DFT results

* Ru₂Ta (P6₃/mmc): r2SCAN+SOC ΔH_f -0.20 eV per atom
* PbSiCSn (P3m1): HSE06 hybrid DFT (remark: without LO-TO splitting) highest-frequency Γ mode without LO–TO splitting 828 cm-1